According to r2SCAN+U+rVV10, RbMnICl₆ [Cm, monoclinic] has an effective electron mass at 7° to the c direction of 0.59 m₀, an effective mass of electrons along the crystallographic b axis of 3.1 m₀ and an electron effective mass m* along a direction tilted 7° from the reciprocal axis a* of 4.6 m₀. According to r2SCAN+rVV10, CsGeClF₂ [P2₁/m, monoclinic] has a number of electrons in occupied 3p states per Cl atom of 5.5, a VBM-referenced center of mass of the occupied Cl 3p partial DOS of -2.26 eV, a number of electrons in occupied 2p states per F atom of 5.6 and a VBM-referenced center of mass of the occupied F 2p partial DOS of -4.13 eV. According to r2SCAN, LiCdF4 [P-1] has a formation energy of -2.22 eV atom⁻¹. At the r2SCAN level, Ta3Zn3N [Fd-3m] shows a compression modulus of 203 GPa.